First-principles data

ThB12 in Fm-3m by AM05 => DOS within ~0.4 eV of EF 0.127 states/eV per atom
Pt3NiCu8 in Pmmm, orthorhombic by PBEsol => DOS within ~0.4 eV of EF 0.606 states/eV per atom
Ru2Ir5Co5 in P3m1, trigonal, +2% biaxial strain in the (10-10) plane by PBEsol => DOS within ~0.4 eV of EF 1.212 states/eV per atom, spin polarisation of the electronic states near the Fermi level -2.72 %, largest on-site spin moment 1.739 μB, E_strain 17.36 meV per atom, direction-averaged in-plane stress σip (positive for tension) 10.44 GPa
ZrMo5N6 in C2/m, monoclinic by PBEsol+SOC => DOS within ~0.4 eV of EF 0.388 states/eV per atom
Cu3Zn3OS5 in P3m1, trigonal, at 2 GPa by r2SCAN+D3(BJ) => DOS within ~0.4 eV of EF 0.214 states/eV per atom
MnFeCo2Pt2Ni2 in P4/mmm, tetragonal, -1.2% biaxial strain in the (001) plane by r2SCAN => DOS within ~0.4 eV of EF 0.706 states/eV per atom, spin polarisation of the electronic states near the Fermi level -48.34 %, largest on-site spin moment 3.646 μB
HfNb2TiSi8 in Cm, monoclinic by LDA (VWN) => DOS within ~0.4 eV of EF 0.409 states/eV per atom
MoAl2 in I41/amd, tetragonal by LDA (remark: doubtful: the average over energy may be far from the value at the Fermi level itself, and can even change the other way) => DOS within ~0.4 eV of EF 0.793 states/eV per atom